Calculated properties

With rev-vdW-DF2, we obtain for the reaction W((CH3)3CN)2(CH3NCH2)(N(CH3)2)* → W((CH3)3CN)2(N(CH3)2)* + CH3NCH2* on W(110) (remark: the barrier may be too low, as DFT didn't follow the whole path; an earlier saddle may be higher) a TS W···C distance (bond cleavage) of 3.21 Å, a magnitude of the imaginary vibrational wavenumber at the saddle point, slab kept rigid of 273 cm-1, a net Bader charge of the adsorbate at the transition state of -1.76 e and a ZPVE correction to the forward barrier height of -0.05 eV.